Calculated properties

In the lab, CaO (lime, Fm-3m) shows a formation enthalpy of -635.09 kJ/mol (298 K, calorimetry).
Task: estimate the HSE06 hybrid DFT result for B3 calcium oxide.
Answer: formation energy -2.79 eV per atom

Task: estimate the r2SCAN+rVV10 result for NiSbAs in Pmn2<sub>1</sub>, no. 31.
Answer: formation energy -0.24 eV per atom

Task: estimate the r2SCAN meta-GGA result for Ni<sub>4</sub>GaGe<sub>3</sub> in Pmc2<sub>1</sub>, no. 26.
Answer: formation energy -0.28 eV per atom

Q: What does GGA-PBEsol give for Ga<sub>4</sub>BiSb<sub>3</sub> in P-43m, no. 215?
A: The formation energy is -0.07 eV per atom.

Task: estimate the HSE06 hybrid DFT result for Cu<sub>2</sub>ZnIn<sub>2</sub>S<sub>5</sub> in C222<sub>1</sub>, no. 20.
Answer: formation energy -0.70 eV per atom

Task: estimate the r2SCAN+rVV10 result for Cu2MgSiS4 in I-42m.
Answer: formation energy -0.85 eV per atom

Task: estimate the r2SCAN meta-GGA result for Sr<sub>3</sub>Ag<sub>4</sub>Ga<sub>4</sub> in Immm, no. 71.
Answer: formation energy -0.30 eV per atom

Task: estimate the rev-vdW-DF2 result for aluminum monosulfide in P6<sub>3</sub>/mmc, no. 194.
Answer: formation energy -0.96 eV per atom

Q: What does r2SCAN meta-GGA give for InAlN<sub>2</sub> in Pna2<sub>1</sub>, no. 33?
A: The formation energy is -0.86 eV per atom.

Q: What does r2SCAN meta-GGA give for CuCd<sub>2</sub>GaTe<sub>4</sub> in I-4, no. 82?
A: The formation energy is -0.45 eV per atom.

Task: estimate the r2SCAN meta-GGA result for NaAlP<sub>2</sub>S<sub>6</sub> in P-31c, no. 163.
Answer: formation energy -0.75 eV per atom

Q: What does HSE06 hybrid DFT give for Te<sub>3</sub>Se in C2/m, no. 12?
A: The formation energy is 0.18 eV per atom.

Q: What does r2SCAN+rVV10 give for Cs2Pt3Se4 in Fmmm?
A: The formation energy is -0.81 eV per atom.

Task: estimate the r2SCAN meta-GGA result for Zn<sub>3</sub>Ta<sub>2</sub>O<sub>8</sub> in C2/c, no. 15.
Answer: formation energy -2.44 eV per atom

When MgCO3 (R-3c) is measured, the formation enthalpy is -1112.9 kJ/mol, or -2.3069 eV/atom (298 K).
Task: estimate the r2SCAN meta-GGA result for magnesite (MgCO3) in R-3c.
Answer: formation energy -2.21 eV per atom

Task: estimate the r2SCAN meta-GGA result for Nb<sub>2</sub>WSi<sub>2</sub> in P4/mbm, no. 127.
Answer: formation energy -0.53 eV per atom